Calculated properties

An O atom (neighbours Ga at 1.86 Å (which has 4 O), Ga at 1.91 Å (4 O), Ga at 1.94 Å (4 O); 2.72 Å from the defect) at an O vacancy with one H 3.0 Å away (charge -1; as H on metal; the missing O was bonded to 3 Ga; the metals nearest to the vacant site are Ga at 1.4 Å, Ga at 1.7 Å, Ga at 2.2 Å, Ga at 3.5 Å and Ga at 3.5 Å) in amorphous indium gallium oxide with an atomic In:Ga ratio of 1:5 was studied in LAK on r²SCAN geometries (remark: such values missed their lab check; a learned potential made the glass; metals trap two of the electrons, and in HSE06 such forms are almost never as stable as charge +1; includes a lasting rearrangement of the glass), where its ¹⁷O quadrupole coupling C_Q (eQV_zz/h) equals 6.23 MHz and its quadrupolar asymmetry equals 0.21.
Within DFT (PBEsol), the band of the antisymmetric Ti-Cl stretch of Cl bonded to Ru and Ti (one mode per cell) at the reacting site after the step TiCl4 → TiCl3* + Cl* on Ru(0001) (clean) (1.0 nm² supercell) (remark: the product may have lower forms) is found to have an average interatomic distance in the bonds that stretch of 2.328 Å.